First-principles data

According to PET-OMat-S (machine-learned potential), the (10-10) surface of Zr6GeBi2 in #189 (13.2 Å thick film) has a surface energy γ of 1.12 J/m2. At the r2SCAN level, Sc3Ag2RhGe3 in #38 (remark: doubtful: the cell and its end members may not have kept one structure) shows a mixing enthalpy with respect to P-62m ScRhGe and P-62m ScAgGe of 28.89 meV/atom. According to PBEsol, WPdSi in #62 has a length of lattice vector a of 6.082 Å, a b of 3.814 Å, a c-axis lattice parameter of 7.291 Å, a ρ of 12.50 g/cm^3, an avg. NN distance rNN of 2.409 Å and a mean W–neighbor distance (15 nearest neighbors) of 2.896 Å. According to r2SCAN, a slab model of the (100) surface of CoZnSn (thickness ≈ 10 Å, indices referred to the ordered cell, Fe substituted for the outermost Co) (remark: doubtful) has a DOS within ~0.2 eV of EF of 0.506 states/eV per atom, a spin polarization around the Fermi energy of -9.82 % and a largest atomic spin magnetic moment of 2.832 μ_B. At the vdW-DF2 level, Cu2HgSiTeS3 in #8 shows a mixing enthalpy with respect to I-42m Cu2HgSiTe4 and I-42m Cu2HgSiS4 of 23.25 meV/atom. At the HSE06 level, the (110) surface of Ta3In in #123 (7.2 Å thick film) shows a work function φ of 4.73 eV. At the PBEsol level, the (110) surface of FrK2As in Fm-3m (5.9 Å film) shows a surface energy γ of 0.15 J/m2. At the PBEsol level, AgInZrTe3 in #2 shows a length of lattice vector a of 4.066 Å, a b of 8.770 Å and a c-axis lattice parameter of 9.900 Å. According to SevenNet-l3i5 (machine-learned potential), Mo2Co3Si4 in #44 has a lowest zone-centre optic mode frequency (negative when imaginary) of 111.5 1/cm. At the PBEsol level, TaRhAl2 in #123 shows a DOS within ~0.2 eV of EF of 0.322 states/eV per atom, a G_Hill of 92.30 GPa, a VRH Young's modulus of 237.2 GPa, a stiffness matrix element C11 of 327.9 GPa, a stiffness matrix element C12 of 100.1 GPa and a stiffness matrix element C13 of 144.5 GPa. According to PBEsol, a neutral Ba vacancy (site 1 of 2) in Ba3Hf2ZrO9 in P-3m1 (45-atom cell) has a net spin magnetic moment per cell of 1.992 μ_B and a largest atomic spin magnetic moment of 0.099 μ_B. At the MACE-MPA-0 (machine-learned potential) level, Re substituting for Mo in V2MoAl in P42/mmc (1 in 8) shows a substitutional energy of -0.12 eV.